DFT results

Calculations on Mg5Pd (P4/mmm) with SevenNet-0 (machine-learned potential) yield a min. optical phonon freq. at Γ (imag. as negative) of 69.73 cm-1.
With B3LYP, we obtain for neutral O in an interstitial position in TiSn2PtSe8 (P3m1, No. 156) (cell size N_atoms = 36) a computed largest spacing between adjacent energy levels near the Fermi level of 0.780 eV and a computed gap between the highest occupied and lowest unoccupied levels of 0.780 eV.
With vdW-DF-C09, we obtain for a neutral missing Mg atom (site 1 of 3) in Mg5Ni3O8 (R-3m, No. 166) (32-atom supercell, elemental reference states) (remark: doubtful: it includes the strain energy of another functional's geometry) a ΔEf of 6.21 eV.
Calculations on a F-on-O substitution in CuO (P42/mmc, No. 131) (25% F substitution) with TM yield an electronic DOS in a window of about ±0.4 eV centered on the Fermi energy of 0.683 states/eV per atom.
Calculations on Ag4SnSiS2Te4 (Cm) with HSE yield a median ħω of optical transitions of 4.553 eV and a formation energy referenced to the Cmc21 phases of Ag2SnSTe2 and Ag2SiSTe2 of -3.303 meV atom⁻¹.
Calculations on AuSb2S2 (P21/m, No. 11) with HSE (remark: doubtful: it includes the strain energy of another functional's geometry) yield a ΔEf of -0.09 eV per atom.
Calculations on BaNiGe (P4/nmm, No. 129) with LDA (remark: doubtful: it includes the strain energy of another functional's geometry) yield a ΔEf of -0.46 eV per atom.
Calculations on VNi2Al3 (P4/mmm, No. 123) with MACE-MPA-0 (machine-learned potential) yield a polycrystalline shear modulus in the Voigt-Reuss-Hill approximation of 61.55 GPa, a Hill Young's modulus EH of 162.0 GPa, an elastic stiffness constant C11 of 211.1 GPa, an elastic stiffness constant C12 of 111.2 GPa, an elastic stiffness constant C13 of 131.6 GPa and an elastic stiffness constant C33 of 157.6 GPa.